the gas-phase protolysis TaF5 + N2H4 → Ta(NH2NH)F4 + HF / ωB97X-D3(BJ) / Ta–F bond distance (reacting bond, first reactant) 1.85 Å / Ta–F Mayer bond order in the first reactant (reacting bond) 1.07 / Hirshfeld atomic charge on tantalum in reactant 1 1.04 e / bond distance d(H–N) (reactant 2, reacting bond) 1.02 Å / MBO of the reacting H–N bond in reactant 2 0.99
gaseous TaF2Cl3 / PBE0-D3(BJ) / central-atom-to-ligand Ta-F distance 1.872 Å / central-atom-to-ligand Ta-Cl distance 2.264 Å / central Ta atomic charge from intrinsic atomic orbitals 1.66 e / net atomic charge of the central tantalum atom by Bader partitioning 2.85 e